| Formula | Symmetry | Method | Result |
|---|---|---|---|
| FrPN2 | C2/c | r²SCAN shifted to the HSE06 gap | b-axis refractive index at 589 nm 1.83; refractive index at 589 nm normal to the bc plane 1.84; real part of the refractive index for E ∥ c at 589 nm 1.92 |
| K₂LiSbO₄ | I4̄, #82 | r²SCAN shifted to the HSE06 gap | ordinary-ray index of refraction at a wavelength of 589 nm 1.72; real part of the refractive index for E ∥ c at 589 nm 1.70 |
| In₂PoS₂ | I4₁md, #109 | r²SCAN+rVV10 shifted to the HSE06 gap | ordinary-ray index of refraction at a wavelength of 589 nm 2.93; real part of the refractive index for E ∥ c at 589 nm 2.89 |
| CoSn₂F₁₁ | Ibam, #72 | r²SCAN+U shifted to the HSE06 gap | refractive index na at 589 nm 1.54; b-axis refractive index at 589 nm 1.61; real part of the refractive index for E ∥ c at 589 nm 1.59 |